Simulation summary

When the recoil ejection of SiF(OH) from the surface of reconstructed amorphous SiO2 surface with free OH, with 0.7 HF/nm² added (1.45 nm² cell, 0 K, initial velocity along the outward normal given to the whole SiF(OH) unit, which is anchored by 2 Si-O bonds and whose Si sits 1.39 Å below the top atom) is calculated with r2SCAN molecular dynamics (remark: not checked against measurements; a learned potential made the glass; the threshold for a recoil of one of its atoms alone could be quite different), the threshold recoil energy (at which the Si leaves as SiFO(OH)) is 18.1 eV.
When the gas-phase protonolysis Rh(Me-amd)(CO)2 + HI → RhI(CO)2 + HMe-amd (HMe-amd: N,N'-dimethylacetamidine, Me-amd: N,N'-dimethylacetamidinate) is calculated with collision-limit rate theory on ωB97M-V//ωB97X-D3(BJ) (remark: this method missed its lab check on rates; no saddle was found, and the real rate may be far lower; the pair may be trapped as a complex), the log10 of an upper bound on the reaction probability per collision (100 °C, high-pressure limit) is -0.1.
When an O atom (bonded to 3 In and 1 Ga; to 1 In and 2 Ga without the defect; 2.55 Å from the defect) at interstitial H (charge -1; as H on metal; nearest metals Zn at 1.7 Å, Zn at 1.9 Å, In at 2.3 Å, Ga at 2.4 Å and Zn at 3.1 Å) in amorphous In-Ga-Zn oxide (In:Ga:Zn = 5:1:3) is calculated with r2SCAN meta-GGA (remark: such values missed their lab check; a learned potential made the glass; usually not the lowest form at this charge), the quadrupole coupling C_Q of ¹⁷O is 3.20 MHz and the field-gradient asymmetry η is 0.87.
We ran r2SCAN meta-GGA on an O atom (neighbours Ga at 1.82 Å (which has 4 O), Ga at 1.84 Å (4 O); 3.78 Å from the defect) at an O vacancy (charge 0; the missing O was bonded to 2 In and 1 Ga; nearest metals In at 1.6 Å, Ga at 1.8 Å, In at 2.7 Å, Ga at 3.0 Å and Ga at 3.3 Å) in amorphous In-Ga oxide (In:Ga = 1:2) (remark: such values missed their lab check; a learned potential made the glass) and found that its quadrupole coupling C_Q of ¹⁷O is 4.18 MHz and its field-gradient asymmetry η is 0.86.
We ran r2SCAN meta-GGA on a vacancy of La next to interstitial H in rhombohedral LaAlO3 [R-3c] (charge -2, C2 symmetry, local vibrational mode: the highest of 2, mainly a stretch of O-H) and found that its isotope shift of the harmonic wavenumber (D in place of the defect's H) is -1001.1 cm-1, its harmonic H/D wavenumber ratio (D in place of the defect's H) is 1.375 and its isotope shift of the harmonic wavenumber (¹⁸O in place of ¹⁶O at an O 0.97 Å from the defect's H) is -11.7 cm-1.
When a nitrogen atom occupying an oxygen lattice site (N_{O}) in ferroelectric orthorhombic hafnium oxide (charge +2, at a 3-fold site of O, C1 symmetry, local vibrational mode: the only one, mainly a stretch of O-N) is calculated with HSE06 at r2SCAN's lattice (remark: its lab check passed, but had no case like this), the harmonic wavenumber is 1040 cm-1.
We ran RPBE//r2SCAN+rVV10 on the reaction HBr(g) → HBr(surface, split or whole) on initially bare tetragonal SrTiO3(001), SrO-ended, after adsorbing 5.0 HBr per nm² (1.21 nm² cell) (remark: not checked against measurements; a rebuilt layer, which a real surface needn't reach) and found that its mean reaction energy (from zero up to this coverage) is -1.77 eV and its mean reaction energy (from 2.5 per nm² up to this coverage) is -1.48 eV.
When the reaction Ir(cod)(Cp)* → Ir(cyclo[CCHCHCHCH])(cod)* + H* on Ir(211) precovered with 7.7 CO per nm² (1.82 nm² cell, cod: 1,5-cyclooctadiene) is calculated with harmonic transition-state theory on r2SCAN+rVV10//rev-vdW-DF2 (remark: the same calculation in rev-vdW-DF2 missed its lab check on clean surfaces' barriers; the saddle has no imaginary mode on a rigid slab; the barrier may be too low, as DFT didn't follow the whole path; may be too fast, as any rise to the separated fragments isn't counted), the log10 of the forward rate constant in s⁻¹ (200 °C) is 3.4, the log10 of the forward rate constant in s⁻¹ (300 °C) is 5.0 and the log10 of the forward rate constant in s⁻¹ (400 °C) is 6.1.
When a Ga atom (bonded to 6 O at 1.92 to 2.26 Å) in amorphous In-Ga-Zn oxide (In:Ga:Zn = 1:4:1) (defect-free, quenched sample 8) is calculated with HSE06 on r2SCAN geometries (remark: such values missed their lab check; a learned potential made the glass), the quadrupole coupling C_Q of ⁷¹Ga is 21.1 MHz.
We ran DD-PBE0 on HSE06 geometries on a silicon–magnesium defect pair (Si_{Al}–Mg_{Al}) in theta-alumina (charge +1, spin 1/2, on the Al site with 4 O at a mean 1.77 Å and the Al site with 6 O at a mean 1.93 Å, about C1 symmetry, nucleus: Mg with 6 O at 1.98 to 2.12 Å, part of the defect, 2.12 Å from the atom with the most spin) (remark: HSE06, which gave the structure, may spread the hole too far) and found that its quadrupole coupling eQVzz/h of ²⁵Mg is 6.22 MHz and its net spin on the atom (in its Voronoi cell) is -0.003 electrons.
When a fluorine–calcium defect pair (F_{O}–Ca_{Y}) in cubic yttrium oxide (energetically preferred configuration in each charge state) is calculated with HSE06 hybrid DFT (remark: not checked against measurements), the transition level above valence band (+1/0) is 0.36 eV, the pressure coefficient of the transition level's height above the valence band (+1/0) is -10 meV/GPa and the pressure coefficient of the transition level's depth below the conduction band (+1/0) is 39 meV/GPa.
When a Si vacancy near the interface of Si3N4 on Si(111) (0.7 Å into the Si from interface 1, at a site bonded to 1 N + 3 Si) is calculated with HISS (remark: one site in one model; a nearby site is lower; a lower state of another sort isn't counted; the defect moves or rebonds away from this site; includes a wider rearrangement of the stack; the same calculation in HSE06 missed its lab check), the transition level above valence band of Si (+1/0) is 0.76 eV.
When water attack on the SiN_x model cluster SiF3-NHSiF3 in the aqueous phase with rupture of the Si–N bond (neat H₂O, associative path, 3 added explicit H₂O) is calculated with ωB97M-V/SMD//B3LYP-D4 (remark: this method missed its lab check), the electronic energy of the reactant complex relative to the separated reactants is -33.3 kJ/mol, the electronic energy of the first transition state relative to the separated reactants (Si-O forms) is -32.3 kJ/mol, the electronic energy of the first intermediate relative to the separated reactants (adduct) is -66.4 kJ/mol, the electronic energy of the second transition state relative to the separated reactants (H transfer) is -62.9 kJ/mol, the electronic energy of the second intermediate relative to the separated reactants (adduct) is -76.2 kJ/mol and the electronic energy of the third transition state relative to the separated reactants (2 H transfers) is -33.3 kJ/mol.
When the reaction HF(g) → F(surface) + 1/2 H2(g) on F/Pd(111) with 7.6 F atoms nm⁻² adsorbed on the originally clean surface (A = 0.79 nm² per surface cell) is calculated with rev-vdW-DF2//r2SCAN+rVV10 (remark: r2SCAN+rVV10 missed its lab check; a rebuilt layer, which a real surface needn't reach; its electronic state is in doubt; r2SCAN+rVV10's magnetism here may be an artefact), the mean reaction energy (from zero up to this coverage) is 0.65 eV.
We ran ωB97X-D3(BJ) on the gas-phase conversion of Al(CH3)2Cl to Al(SiCl3)(CH3)Cl via silylation by Si2Cl6 with release of SiCl3CH3 and found that its activation entropy at 298 K and 1 bar (from separated reactants, singlet path) is -212.5 J/(mol K) and its zero-point contribution to the activation enthalpy (from separated reactants, singlet path) is 7.3 kJ/mol.
When an O atom (in OH; bonded to H, and to As of the surface; donating an H bond to O) of reacted H2O2 (split into OH (on As) and OH (on Ga)) on In0.5Ga0.5As(110) (clean surface) (coverage 0.69 × 10¹⁴ cm⁻²) is calculated with PBEsol ΔSCF on r2SCAN+rVV10 geometries (remark: its lab check passed, but had no case like this; the alloy is an ordered stand-in; other products may be lower), the core-level O 1s binding energy (from the vacuum level of the adsorbate-free surface, calibrated to one measured line) is 535.61 eV.
We ran PBEsol ΔSCF on r2SCAN geometries on Pb on Mg's site in MgO [Fm-3m] (charge +2, atom: O with 5 Mg at 2.12 to 2.17 Å and 1 Pb at 2.14 Å, 2.1 Å from the defect) (remark: such values missed their lab check) and found that its core-level O 1s binding-energy shift (relative to the perfect crystal) is 1.38 eV.
We ran HSE06 on r2SCAN geometries on an O atom (bonded to 3 In and 1 Ga; 3.18 Å from the defect) at interstitial H (charge -1; as a hydroxyl; nearest metals In at 2.6 Å, In at 2.7 Å, In at 2.8 Å, Zn at 3.2 Å and In at 3.2 Å) in amorphous In-Ga-Zn-O (In:Ga:Zn = 4:1:1) (remark: such values missed their lab check; a learned potential made the glass; it may ionize in a larger cell; metals trap two of the electrons, and in HSE06 such forms are almost never as stable as charge +1) and found that its quadrupole coupling C_Q of ¹⁷O is 2.42 MHz.
When a nickel–gallium defect pair (Ni_{i}–Ga_{Si}) in diamond cubic silicon [Fd-3m] (charge 0, spin 1/2, about Cs symmetry, nucleus: Si with 4 Si at 2.34 to 2.46 Å and 1 Ni at 2.36 Å, 2.36 Å from the atom with the most spin, mean of 2 alike) is calculated with r2SCAN on HSE06 geometries, the net spin on the atom (in its Voronoi cell) is 0.004 electrons.
When Bi2 cluster adsorbed on monolayer MoSe2 (lowest-energy structure found, unreacted with the surface) is calculated with HSE06+D3(BJ)//r2SCAN+rVV10 (remark: the same calculation in r2SCAN+rVV10 missed its lab check), the binding energy per atom against isolated adatoms (positive if bound) is 1.02 eV, the energy to detach one atom as an isolated adatom is 2.04 eV and the binding energy per atom against free atoms (positive if bound) is 1.61 eV.
We ran LAK on r2SCAN geometries on an In atom (bonded to 6 O; 3.79 Å from the defect) at an O vacancy holding two H (charge 0; as two H on metals; the missing O was bonded to 1 In and 2 Ga; nearest metals Ga at 1.9 Å, Ga at 2.0 Å, In at 2.5 Å, In at 3.1 Å and In at 3.3 Å) in amorphous In-Ga oxide (In:Ga = 2:1) (remark: such values missed their lab check, which had only other elements; a learned potential made the glass) and found that its quadrupole coupling C_Q of ¹¹⁵In is -230 MHz.
We ran LDA on PBEsol geometries on randomly placed Cu atoms on Co sites in cobalt disilicide [Fm-3m] (5.8 defects per 100 lattice sites, i.e. 17% of the Co sublattice) and found that its density of states at the Fermi level is 0.24 states/(eV atom).
When N on O's site in alpha-Ga2O3 [R-3c] (charge +5, N relaxed off the site, like an interstitial beside a vacancy, no free-carrier scattering, 1e20 defects/cm³) is calculated with r2SCAN + T-matrix and Boltzmann transport (remark: this method missed its lab check on dopants that give free carriers; the defect's scattering is probably a little low), the mean phonon-defect scattering rate (1.5 THz) is 19 ns⁻¹, the mean phonon-defect scattering rate (2 THz) is 74 ns⁻¹, the mean phonon-defect scattering rate (3 THz) is 410 ns⁻¹, the mean phonon-defect scattering rate (4 THz) is 270 ns⁻¹, the mean phonon-defect scattering rate (6 THz) is 260 ns⁻¹ and the mean phonon-defect scattering rate (8 THz) is 280 ns⁻¹.
We ran LAK on r2SCAN geometries on a Ga atom (bonded to 4 O; 3.01 Å from the defect) at interstitial H (charge +1; as a hydroxyl; nearest metals Ga at 2.5 Å, Zn at 2.5 Å, Zn at 2.8 Å, Ga at 3.0 Å and Zn at 3.3 Å) in amorphous GaZnO_x (Ga/Zn = 1/2) (remark: such values missed their lab check; a learned potential made the glass; includes a lasting rearrangement of the glass) and found that its quadrupole coupling C_Q of ⁷¹Ga is -8.2 MHz.